At the r2SCAN level, orthorhombic Ga₄BSb₅ [Imm2, no. 44] (remark: without LO-TO splitting) shows a top optical phonon of 528 cm-1. At the SevenNet-l3i5 (machine-learned potential) level, rhombohedral Ga₂Al₅P₄Sb₃ [R3m, no. 160] ((112̄0)-plane biaxial strain: +4.5%) (remark: without LO-TO splitting) shows a top optical phonon of 369 cm-1. According to PET-OMat-S (machine-learned potential), D022 tantalum trialuminide (remark: without LO-TO splitting) has a top optical phonon of 348 cm-1. At the PBEsol level, Ca2CoZnO2Se2 [P3m1] (remark: not the ground state; without LO-TO splitting) shows a top optical phonon of 612 cm-1. At the r2SCAN level, AlB3N4 [P-4m2] (-1.5% uniaxial strain along [110]) (remark: without LO-TO splitting) shows a top optical phonon of 1192 cm-1. At the r2SCAN level, Cd2TiSe2S2 [Fmm2] (on the lattice of Cd2SnSe2S2) (remark: without LO-TO splitting) shows a top optical phonon of 412 cm-1. At the PET-OMat-S (machine-learned potential) level, tetragonal YZrIr₂Al [I4̄m2, no. 119] (-1.2% uniaxial deformation along [001]) (remark: without LO-TO splitting) shows a top optical phonon of 327 cm-1. At the PBEsol level, orthorhombic CdZnTe₂ [Pmn2₁, no. 31] (remark: without LO-TO splitting) shows a top optical phonon of 178 cm-1. According to r2SCAN, PtCoO₂ delafossite ((101̄0)-plane biaxial strain: -1.5%) (remark: without LO-TO splitting) has a top optical phonon of 771 cm-1. Experimentally, unstrained PtCoO2 (delafossite, R-3m) has a highest zone-centre phonon of 728 cm⁻¹ (A1g, highest of Raman-active modes only, Raman scattering). According to HSE06, monoclinic Mg₈SeSTe₆ [Pm, no. 6] (remark: without LO-TO splitting) has a top optical phonon of 313 cm-1. According to PBEsol, AuCu2Zn [Pmmm] (remark: without LO-TO splitting) has a top optical phonon of 215 cm-1. At the CHGNet 0.3.0 (machine-learned potential) level, stannite copper zinc germanium sulfide [I4̄2m, no. 121] ((001)-plane biaxial strain: -1%) (remark: without LO-TO splitting) shows a top optical phonon of 267 cm-1. At the PBEsol level, tetragonal CuAl₂BiSe₂ [I4̄m2, no. 119] (remark: without LO-TO splitting) shows a top optical phonon of 355 cm-1. According to HSE12, WMoIrCu [Pmmm] (remark: without LO-TO splitting) has a top optical phonon of 244 cm-1. According to PET-OMAD-S (machine-learned potential), cubic Hf₃VC₄ [Pm3̄m, no. 221] (remark: without LO-TO splitting) has a top optical phonon of 612 cm-1. At the r2SCAN level, orthorhombic MgSiPAs [I2₁2₁2₁, no. 24] (remark: without LO-TO splitting) shows a top optical phonon of 464 cm-1.